Q: What does LAK on r2SCAN geometries give for Si-site-doped SiGe (F-43m) with 8.7×10²⁰ N atoms per cm³ (3.7% of that sublattice) (non-SOC calculation, ordered alloy host at its undoped r2SCAN lattice constants, periodic neutral impurity array) (remark: not checked against measurements)?
A: The L-valley energy relative to the conduction band minimum in the undoped host is 0.451 eV and the Δ(EL − Ec) of the L conduction valley on doping is 0.110 eV.

Task: estimate the LAK on r2SCAN geometries result for Si-site-doped SiGe (F-43m) with 2.2×10²⁰ Ga atoms per cm³ (0.926% of that sublattice) (non-SOC calculation, ordered alloy host at its undoped r2SCAN lattice constants, periodic neutral impurity array) (remark: not checked against measurements).
Answer: L-valley energy relative to the conduction band minimum in the undoped host 0.451 eV and Δ(EL − Ec) of the L conduction valley on doping 0.000 eV

Q: What does r²SCAN give for As-site-doped GaAs (F-43m) with 6.9×10²⁰ Ge atoms per cm³ (3.12% of that sublattice) (without spin-orbit coupling, periodic arrangement of neutral dopant atoms, undoped bulk r2SCAN cell dimensions) (remark: not checked against measurements)?
A: The L-valley energy relative to the conduction band minimum in the undoped host is 0.409 eV and the Δ(EL − Ec) of the L conduction valley on doping is -0.014 eV.

Task: estimate the HSE06 on r2SCAN geometries result for As-site-doped GaAs (F-43m) with 6.9×10²⁰ O atoms per cm³ (3.12% of that sublattice) (without spin-orbit coupling, periodic arrangement of neutral dopant atoms, undoped bulk r2SCAN cell dimensions) (remark: not checked against measurements; its carriers are neither clearly free nor bound).
Answer: L-valley energy relative to the conduction band minimum in the undoped host 0.411 eV

Task: estimate the TASK on r2SCAN geometries result for As-site-doped GaAs (F-43m) with 6.9×10²⁰ Te atoms per cm³ (3.12% of that sublattice) (without spin-orbit coupling, periodic arrangement of neutral dopant atoms, undoped bulk r2SCAN cell dimensions) (remark: not checked against measurements).
Answer: L-valley energy relative to the conduction band minimum in the undoped host 0.337 eV and Δ(EL − Ec) of the L conduction valley on doping -0.014 eV

Task: estimate the r²SCAN result for Si-site-doped SiGe (F-43m) with 3.7×10²⁰ Sn atoms per cm³ (1.56% of that sublattice) (non-SOC calculation, ordered alloy host at its undoped r2SCAN lattice constants, periodic neutral impurity array) (remark: not checked against measurements).
Answer: L-valley energy relative to the conduction band minimum in the undoped host 0.421 eV and Δ(EL − Ec) of the L conduction valley on doping -0.003 eV

Task: estimate the r²SCAN result for SiGe (F-43m) with B on 0.926% of the Ge sites (2.2×10²⁰ cm⁻³) (ordered alloy, periodic array of neutral dopants, at the undoped r2SCAN lattice, no spin-orbit coupling) (remark: not checked against measurements).
Answer: L-valley energy relative to the conduction band minimum in the undoped host 0.421 eV and Δ(EL − Ec) of the L conduction valley on doping -0.006 eV

Q: What does TASK on r2SCAN geometries give for SiGe (F-43m) with P on 6.25% of the Ge sites (1.5×10²¹ cm⁻³) (ordered alloy, periodic array of neutral dopants, at the undoped r2SCAN lattice, no spin-orbit coupling) (remark: not checked against measurements)?
A: The L-valley energy relative to the conduction band minimum in the undoped host is 0.541 eV and the Δ(EL − Ec) of the L conduction valley on doping is -0.010 eV.

Q: What does r²SCAN give for Si-site-doped SiGe (F-43m) with 3.7×10²⁰ Bi atoms per cm³ (1.56% of that sublattice) (non-SOC calculation, ordered alloy host at its undoped r2SCAN lattice constants, periodic neutral impurity array) (remark: not checked against measurements)?
A: The L-valley energy relative to the conduction band minimum in the undoped host is 0.421 eV and the Δ(EL − Ec) of the L conduction valley on doping is -0.023 eV.

Q: What does LAK on r2SCAN geometries give for SiGe (F-43m) with Sn on 6.25% of the Si sites (1.5×10²¹ cm⁻³) (ordered alloy, periodic array of neutral dopants, at the undoped r2SCAN lattice, no spin-orbit coupling) (remark: not checked against measurements)?
A: The L-valley energy relative to the conduction band minimum in the undoped host is 0.450 eV and the Δ(EL − Ec) of the L conduction valley on doping is 0.039 eV.

Task: estimate the HSE06 on r2SCAN geometries result for bulk SiGe (F-43m) in which Ga substitutes for 6.25% of the Si (N_Ga = 1.5×10²¹ cm⁻³) (non-SOC calculation, ordered alloy host at its undoped r2SCAN lattice constants, periodic neutral impurity array) (remark: not checked against measurements).
Answer: L-valley energy relative to the conduction band minimum in the undoped host 0.426 eV and Δ(EL − Ec) of the L conduction valley on doping 0.021 eV

Q: What does LAK on r2SCAN geometries give for Ga-site-doped GaAs (F-43m) with 8.1×10²⁰ Ge atoms per cm³ (3.7% of that sublattice) (without spin-orbit coupling, periodic arrangement of neutral dopant atoms, undoped bulk r2SCAN cell dimensions) (remark: not checked against measurements; its carriers are neither clearly free nor bound)?
A: The L-valley energy relative to the conduction band minimum in the undoped host is 0.272 eV.

Q: What does LAK on r2SCAN geometries give for Si-site-doped SiGe (F-43m) with 8.7×10²⁰ Al atoms per cm³ (3.7% of that sublattice) (non-SOC calculation, ordered alloy host at its undoped r2SCAN lattice constants, periodic neutral impurity array) (remark: not checked against measurements)?
A: The L-valley energy relative to the conduction band minimum in the undoped host is 0.451 eV and the Δ(EL − Ec) of the L conduction valley on doping is 0.010 eV.

Task: estimate the TASK on r2SCAN geometries result for SiGe (F-43m) with P on 3.7% of the Ge sites (8.7×10²⁰ cm⁻³) (ordered alloy, periodic array of neutral dopants, at the undoped r2SCAN lattice, no spin-orbit coupling) (remark: not checked against measurements).
Answer: L-valley energy relative to the conduction band minimum in the undoped host 0.541 eV and Δ(EL − Ec) of the L conduction valley on doping -0.029 eV

Q: What does TASK on r2SCAN geometries give for SiGe (F-43m) with Al on 0.926% of the Ge sites (2.2×10²⁰ cm⁻³) (ordered alloy, periodic array of neutral dopants, at the undoped r2SCAN lattice, no spin-orbit coupling) (remark: not checked against measurements)?
A: The L-valley energy relative to the conduction band minimum in the undoped host is 0.541 eV and the Δ(EL − Ec) of the L conduction valley on doping is 0.005 eV.

Q: What does r²SCAN give for bulk GaAs (F-43m) in which Be substitutes for 6.25% of the Ga (N_Be = 1.4×10²¹ cm⁻³) (without spin-orbit coupling, periodic arrangement of neutral dopant atoms, undoped bulk r2SCAN cell dimensions) (remark: not checked against measurements)?
A: The L-valley energy relative to the conduction band minimum in the undoped host is 0.411 eV and the Δ(EL − Ec) of the L conduction valley on doping is -0.050 eV.

Task: estimate the TASK on r2SCAN geometries result for bulk SiGe (F-43m) in which Ga substitutes for 6.25% of the Ge (N_Ga = 1.5×10²¹ cm⁻³) (non-SOC calculation, ordered alloy host at its undoped r2SCAN lattice constants, periodic neutral impurity array) (remark: not checked against measurements).
Answer: L-valley energy relative to the conduction band minimum in the undoped host 0.541 eV and Δ(EL − Ec) of the L conduction valley on doping 0.034 eV

Task: estimate the r²SCAN result for As-site-doped GaAs (F-43m) with 8.1×10²⁰ O atoms per cm³ (3.7% of that sublattice) (without spin-orbit coupling, periodic arrangement of neutral dopant atoms, undoped bulk r2SCAN cell dimensions) (remark: not checked against measurements; its carriers are neither clearly free nor bound).
Answer: L-valley energy relative to the conduction band minimum in the undoped host 0.410 eV

Task: estimate the TASK on r2SCAN geometries result for Ge-site-doped SiGe (F-43m) with 7.3×10²⁰ Sb atoms per cm³ (3.12% of that sublattice) (non-SOC calculation, ordered alloy host at its undoped r2SCAN lattice constants, periodic neutral impurity array) (remark: not checked against measurements).
Answer: L-valley energy relative to the conduction band minimum in the undoped host 0.541 eV and Δ(EL − Ec) of the L conduction valley on doping 0.025 eV

Q: What does LAK on r2SCAN geometries give for Ga-site-doped GaAs (F-43m) with 6.9×10²⁰ Mg atoms per cm³ (3.12% of that sublattice) (without spin-orbit coupling, periodic arrangement of neutral dopant atoms, undoped bulk r2SCAN cell dimensions) (remark: not checked against measurements)?
A: The L-valley energy relative to the conduction band minimum in the undoped host is 0.269 eV and the Δ(EL − Ec) of the L conduction valley on doping is 0.012 eV.